Task: estimate the r²SCAN+rVV10 with HSE06 band edges result for Pm-3m BaNbO3(110) on Pbcn MgTe2O5(110) (remark: this method failed a lab check: a barrier's change between two metals on one substrate).
Answer: barrier height Φ<sub>Bn</sub> 0.89 eV and barrier height Φ<sub>Bp</sub> 2.39 eV